DFT results

Compound	Method	Remark	Thermochemical threshold Eth(0 K) [eV]
the gas-phase dissociative electron attachment e⁻ + GeH(CF3) → Ge(CF3) + H⁻	PBE0-D3(BJ)//ωB97X-D3(BJ)	not checked against measurements	2.23